Calculated properties

- Co12Ni3Pd (No. 187): DFT-PBEsol mean density of states in a window of roughly ±0.4 eV centred on EF 1.014 states/eV per atom, spin polarization P close to the Fermi level -55.59 %, max. atomic spin moment ms 1.674 μ_B, energy relative to the composition-weighted average of Co3Ni and Co3Pd in their P-6m2 forms 0.171 meV per atom
- TiPt2S2Se4 (P-3m1), neutral S vacancy, 36-atom cell: r2SCAN+D3(BJ) mean density of states in a window of roughly ±0.4 eV centred on EF 0.317 states/eV per atom